Computed values

amorphous Si3N4 with 4.3×10¹⁴ cm⁻² NH2 and 4.3×10¹⁴ cm⁻² NH, reaction N-H* + HfCl4 → N-HfCl3* + HCl at a full inhibitor layer of 2,2,6,6-tetramethyl-3,5-heptanedione (enol) (bound by Hthd + NH2* → C11H19O2* + NH3; 1.7 per nm²), less one molecule per cell,, supercell area 1.16 nm², p_gas = 10 Pa / transition-state theory on optB88-vdW//r²SCAN+rVV10 (remark: not checked against measurements; its edge-sharing tetrahedra may be unusually reactive; one patch of a glass that a learned potential made; the reference layer relaxed to a lower form; the slab has a lower form; with estimated vibrations) / log10 of the net turnover frequency in s⁻¹ at 150 °C, neglecting competing reactions -1.0 / log10 of the net turnover frequency in s⁻¹ at 250 °C, neglecting competing reactions 1.7 / log10 of the net turnover frequency in s⁻¹ at 350 °C, neglecting competing reactions 3.4
W(110) (clean surface), reaction [C4H9N]H* + HfCl4 → [C4H9N]HfCl3* + HCl at a full inhibitor layer of butylamine (bound by BuNH2 → C4H10N* + ½ H2; 6.1 per nm²), less one molecule per cell,, supercell area 1.48 nm², p_gas = 10 Pa / transition-state theory on optB88-vdW//r²SCAN+rVV10 (remark: not checked against measurements; from a constrained structure, not a true saddle; the separated products may be too high; the top may be a constrained point on the way into the layer; with estimated vibrations) / log10 of the net turnover frequency in s⁻¹ at 150 °C, neglecting competing reactions -24.0 / log10 of the net turnover frequency in s⁻¹ at 250 °C, neglecting competing reactions -19.7 / log10 of the net turnover frequency in s⁻¹ at 350 °C, neglecting competing reactions -16.7